According to HSE06, a V_N–O complex near the Si₃N₄/polar Al₀.₂₅Ga₀.₇₅N interface (depth 3.9 Å in Al₀.₂₅Ga₀.₇₅N from interface 1 between metal-polar (0001) Al₀.₂₅Ga₀.₇₅N and Si₃N₄) (remark: one site in one model; shallow levels aren't counted) has a stable charge state q for EF anywhere in the Al₀.₂₅Ga₀.₇₅N band gap of 1 e.